First-principles data

Ni6Co2FeMn3 [Pmm2] by DFT (r2SCAN) (remark: doubtful: it relaxed to a cell whose proportions differ from the given one's by over 8%) → mean density of states in a window of roughly ±0.4 eV centred on E_F 0.581 states/eV per atom, spin polarization near the Fermi level -49.14 %, highest spin moment of any atom 3.632 Bohr magnetons
AlHf7C2N2 [Pmm2], biaxially strained by -1.5% in the (001) plane by r²SCAN-L → mean density of states in a window of roughly ±0.4 eV centred on E_F 0.466 states/eV per atom
Pb3SnIn2Fe6 [Imm2], pressurized to 9 GPa by HSEsol (remark: not the ground state) → mean density of states in a window of roughly ±0.4 eV centred on E_F 0.335 states/eV per atom, spin polarization near the Fermi level -8.79 %, highest spin moment of any atom 2.843 Bohr magnetons
V2Zr4Ge5 [Ibam] by DFT (r2SCAN) → mean density of states in a window of roughly ±0.4 eV centred on E_F 0.527 states/eV per atom
molybdenum monoarsenide [Cmcm] by mBEEF → mean density of states in a window of roughly ±0.4 eV centred on E_F 0.640 states/eV per atom
Cu2GeS3 [Cm], Imm2 order by AM05 → mean density of states in a window of roughly ±0.4 eV centred on E_F 0.141 states/eV per atom
Ni5CoFe6 [P2/m], pressurized to 6 GPa by DFT (PBEsol) → mean density of states in a window of roughly ±0.4 eV centred on E_F 0.980 states/eV per atom, spin polarization near the Fermi level -12.65 %, highest spin moment of any atom 2.472 Bohr magnetons
Ge8Bi2AsP3 [Pm], same cell size and shape as Sn8Bi2AsP3 by HSEsol+SOC → mean density of states in a window of roughly ±0.4 eV centred on E_F 0.272 states/eV per atom